{"formula": "4H-SiC", "sg": "P63mc", "case": "vanadium (V, which isn't a vacancy) on Si's site next to interstitial H, 4H polytype, charge +1, spin 1/2, on the quasi-cubic site of Si, about C1 symmetry", "xc": "DD-PBE0 on HSE06 geometries", "net spin on all the C atoms [electrons]": 0.03, "net spin on all the H atoms [electrons]": 0.03, "net spin on all the Si atoms [electrons]": 0.05, "net spin on all the V atoms [electrons]": 0.90}